DFT results

[HSE06] orthorhombic Li9BiSb2 [#71], under biaxial strain of +1.5% in the (001) plane, other dimensions fixed (remark: doubtful: the k-points may have missed a band edge, or a crossing of bands): hole effective mass (harmonic mean over directions) = 0.247 m0
[r2SCAN] In2AsSb [Pmn21]: mass density = 5.572 g/cc, avg. NN distance rNN = 2.694 Å
[HSE06] hexagonal Mn4AlC2As [#187], without spin polarization: theoretical band gap = 0.00 eV
[HSE06] tetragonal Sr2Pt3Sb4 [#115]: average DOS within approximately ±0.2 eV of the Fermi level = 0.340 states/eV per atom